PET-OMat-S (machine-learned potential) run on hexagonal Au6Sr2Ba (P6/mmm) finished: elastic constant C44 = 16.84 GPa, isotropic Poisson ratio (VRH) = 0.354, longitudinal sound velocity v_l (polycrystalline) = 2.548 km s⁻¹, aggregate shear-wave velocity V_S = 1.210 km s⁻¹, θ_D from the mean sound velocity = 134.3 K
MEAM (force field) run on rhombohedral Co6Ti7 (R-3m) finished: elastic constant C44 = 61.61 GPa, isotropic Poisson ratio (VRH) = 0.283, longitudinal sound velocity v_l (polycrystalline) = 6.422 km s⁻¹, aggregate shear-wave velocity V_S = 3.531 km s⁻¹, θ_D from the mean sound velocity = 494.2 K
PET-OMAD-S (machine-learned potential) run on tetragonal B5N4P (I-4m2) finished: elastic constant C44 = 362.3 GPa, isotropic Poisson ratio (VRH) = 0.142, empirically estimated Vickers hardness = 42.91 GPa
r²SCAN run on trigonal AgYS2 (P3m1) finished: elastic constant C44 = 6.40 GPa, isotropic Poisson ratio (VRH) = 0.384, longitudinal sound velocity v_l (polycrystalline) = 4.352 km s⁻¹, aggregate shear-wave velocity V_S = 1.889 km s⁻¹, θ_D from the mean sound velocity = 222.2 K
MEAM (force field) run on Mn3Fe4 (I4/mmm) finished: elastic constant C44 = 100.1 GPa, isotropic Poisson ratio (VRH) = 0.302, longitudinal sound velocity v_l (polycrystalline) = 5.620 km s⁻¹, aggregate shear-wave velocity V_S = 2.994 km s⁻¹, θ_D from the mean sound velocity = 435.1 K
EAM (force field) run on orthorhombic Cu2Au3 (Fmmm) finished: elastic constant C44 = 60.96 GPa, isotropic Poisson ratio (VRH) = 0.382, longitudinal sound velocity v_l (polycrystalline) = 3.378 km s⁻¹, aggregate shear-wave velocity V_S = 1.475 km s⁻¹, θ_D from the mean sound velocity = 201.4 K
MACE-MPA-0 (machine-learned potential) run on MgPd4Zn3 (P4/mmm) finished: elastic constant C44 = 71.29 GPa, isotropic Poisson ratio (VRH) = 0.358
r²SCAN run on Ba3As2Bi (P-62m) finished: elastic constant C44 = 16.33 GPa, isotropic Poisson ratio (VRH) = 0.298, longitudinal sound velocity v_l (polycrystalline) = 3.130 km s⁻¹, aggregate shear-wave velocity V_S = 1.679 km s⁻¹, θ_D from the mean sound velocity = 163.8 K
PET-OMAD-S (machine-learned potential) run on tetragonal GaPd2BaSb (P4/nmm) finished: elastic constant C44 = 15.87 GPa, isotropic Poisson ratio (VRH) = 0.382, longitudinal sound velocity v_l (polycrystalline) = 3.598 km s⁻¹, aggregate shear-wave velocity V_S = 1.574 km s⁻¹, θ_D from the mean sound velocity = 188.1 K
r²SCAN run on hexagonal lanthanum oxide (P-3m1) finished: elastic constant C44 = 63.77 GPa, isotropic Poisson ratio (VRH) = 0.343, longitudinal sound velocity v_l (polycrystalline) = 5.215 km s⁻¹, aggregate shear-wave velocity V_S = 2.547 km s⁻¹, θ_D from the mean sound velocity = 335.1 K [experiment: Debye temperature 433 K]
r²SCAN run on hexagonal lanthanum chloride (P63/m) finished: elastic constant C44 = 26.36 GPa, isotropic Poisson ratio (VRH) = 0.278, longitudinal sound velocity v_l (polycrystalline) = 3.988 km s⁻¹, aggregate shear-wave velocity V_S = 2.212 km s⁻¹, θ_D from the mean sound velocity = 245.0 K [experiment: Debye temperature 118.7 K (calorimetric, from low-temperature heat capacity)]
PET-OMAD-S (machine-learned potential) run on BaYPt2 (P4/mmm) finished: elastic constant C44 = 18.23 GPa, isotropic Poisson ratio (VRH) = 0.342, longitudinal sound velocity v_l (polycrystalline) = 3.192 km s⁻¹, aggregate shear-wave velocity V_S = 1.563 km s⁻¹, θ_D from the mean sound velocity = 182.4 K
PET-MAD-S 1.6 (machine-learned potential) run on rhombohedral ZnAgMgSr (R3m) finished: elastic constant C44 = 13.83 GPa, isotropic Poisson ratio (VRH) = 0.292, longitudinal sound velocity v_l (polycrystalline) = 3.599 km s⁻¹, aggregate shear-wave velocity V_S = 1.950 km s⁻¹, θ_D from the mean sound velocity = 219.2 K
PET-MAD-S 1.6 (machine-learned potential) run on hexagonal CuAuBa2As2 (P-6m2) finished: elastic constant C44 = 28.77 GPa, isotropic Poisson ratio (VRH) = 0.264, longitudinal sound velocity v_l (polycrystalline) = 3.636 km s⁻¹, aggregate shear-wave velocity V_S = 2.060 km s⁻¹, θ_D from the mean sound velocity = 229.0 K
MACE-MPA-0+D3(BJ) (machine-learned potential) run on tetragonal magnesium tin nitride (I-42d) finished: elastic constant C44 = 83.85 GPa, isotropic Poisson ratio (VRH) = 0.333, longitudinal sound velocity v_l (polycrystalline) = 6.529 km s⁻¹, aggregate shear-wave velocity V_S = 3.267 km s⁻¹, θ_D from the mean sound velocity = 451.6 K
PET-OMat-S (machine-learned potential) run on rhombohedral ordered InP0.75Sb0.25 (R3m) finished: elastic constant C44 = 12.22 GPa, isotropic Poisson ratio (VRH) = 0.326, empirically estimated Vickers hardness = 2.952 GPa, longitudinal sound velocity v_l (polycrystalline) = 3.944 km s⁻¹, aggregate shear-wave velocity V_S = 2.005 km s⁻¹, θ_D from the mean sound velocity = 218.3 K
GGA-PBEsol run on CsGaBiH (P3m1) finished: elastic constant C44 = 12.95 GPa, isotropic Poisson ratio (VRH) = 0.267, longitudinal sound velocity v_l (polycrystalline) = 2.610 km s⁻¹, aggregate shear-wave velocity V_S = 1.472 km s⁻¹, θ_D from the mean sound velocity = 158.7 K
EAM (force field) run on trigonal Mo6Ta2Ti (P-31m) finished: elastic constant C44 = 90.62 GPa, isotropic Poisson ratio (VRH) = 0.309, longitudinal sound velocity v_l (polycrystalline) = 5.628 km s⁻¹, aggregate shear-wave velocity V_S = 2.958 km s⁻¹, θ_D from the mean sound velocity = 388.4 K
PET-MAD-S 1.6 (machine-learned potential) run on Ba2Pd6SiAs (R-3m) finished: elastic constant C44 = 21.49 GPa, isotropic Poisson ratio (VRH) = 0.381, longitudinal sound velocity v_l (polycrystalline) = 4.059 km s⁻¹, aggregate shear-wave velocity V_S = 1.777 km s⁻¹, θ_D from the mean sound velocity = 215.3 K
MEAM (force field) run on CrCo3 (I4/mmm) finished: elastic constant C44 = 69.04 GPa, isotropic Poisson ratio (VRH) = 0.352, longitudinal sound velocity v_l (polycrystalline) = 5.714 km s⁻¹, aggregate shear-wave velocity V_S = 2.730 km s⁻¹, θ_D from the mean sound velocity = 409.4 K
EAM (force field) run on trigonal Ni3Pd2Co3 (P3m1) finished: elastic constant C44 = 46.58 GPa, isotropic Poisson ratio (VRH) = 0.344
PET-OMat-S (machine-learned potential) run on ScFe4Ga4Al4 (I4/mmm) finished: elastic constant C44 = 62.75 GPa, isotropic Poisson ratio (VRH) = 0.250
MACE-MPA-0 (machine-learned potential) run on hexagonal AuBaO2 (P63/mmc) finished: elastic constant C44 = 7.22 GPa, isotropic Poisson ratio (VRH) = 0.359, longitudinal sound velocity v_l (polycrystalline) = 3.024 km s⁻¹, aggregate shear-wave velocity V_S = 1.417 km s⁻¹, θ_D from the mean sound velocity = 164.8 K
PET-OMat-S+D3(BJ) (machine-learned potential) run on tetragonal TiAg2MgS4 (I-4) finished: elastic constant C44 = 7.51 GPa, isotropic Poisson ratio (VRH) = 0.437, longitudinal sound velocity v_l (polycrystalline) = 4.364 km s⁻¹, aggregate shear-wave velocity V_S = 1.457 km s⁻¹, θ_D from the mean sound velocity = 175.8 K
HSE run on V5Rh4Pd (P4/mmm) finished: elastic constant C44 = 107.5 GPa, isotropic Poisson ratio (VRH) = 0.333
PET-OMat-S (machine-learned potential) run on rhombohedral Ti3Hf4C3N4 (R3m) finished: elastic constant C44 = 170.1 GPa, isotropic Poisson ratio (VRH) = 0.225
r²SCAN run on trigonal AlSiO3 (P-31m) finished: elastic constant C44 = 63.67 GPa, isotropic Poisson ratio (VRH) = 0.257, longitudinal sound velocity v_l (polycrystalline) = 9.650 km s⁻¹, aggregate shear-wave velocity V_S = 5.518 km s⁻¹, θ_D from the mean sound velocity = 827.2 K
PET-OMat-S+D3(BJ) (machine-learned potential) run on tetragonal CoSrNa2O4 (I-4) finished: elastic constant C44 = 14.76 GPa, isotropic Poisson ratio (VRH) = 0.322, longitudinal sound velocity v_l (polycrystalline) = 5.234 km s⁻¹, aggregate shear-wave velocity V_S = 2.683 km s⁻¹, θ_D from the mean sound velocity = 378.3 K
MACE-MPA-0+D3(BJ) (machine-learned potential) run on hexagonal Sr3Na3As2Sb (P-62m) finished: elastic constant C44 = 28.49 GPa, max. Γ phonon freq. (computed cell) = 209.9 cm⁻¹, isotropic Poisson ratio (VRH) = 0.225, longitudinal sound velocity v_l (polycrystalline) = 4.299 km s⁻¹, aggregate shear-wave velocity V_S = 2.563 km s⁻¹, θ_D from the mean sound velocity = 280.2 K
SevenNet-l3i5 (machine-learned potential) run on tetragonal FeYB (P4/nmm) finished: elastic constant C44 = 29.97 GPa, isotropic Poisson ratio (VRH) = 0.260, longitudinal sound velocity v_l (polycrystalline) = 5.027 km s⁻¹, aggregate shear-wave velocity V_S = 2.862 km s⁻¹, θ_D from the mean sound velocity = 375.9 K
PET-OMAD-S (machine-learned potential) run on tetragonal Ga2Ti2Hf (P4/mbm) finished: elastic constant C44 = 89.09 GPa, isotropic Poisson ratio (VRH) = 0.264
PET-OMat-S (machine-learned potential) run on tetragonal GaAuSr4 (P4/mmm) finished: elastic constant C44 = 10.52 GPa, isotropic Poisson ratio (VRH) = 0.261, longitudinal sound velocity v_l (polycrystalline) = 2.757 km s⁻¹, aggregate shear-wave velocity V_S = 1.567 km s⁻¹, θ_D from the mean sound velocity = 155.3 K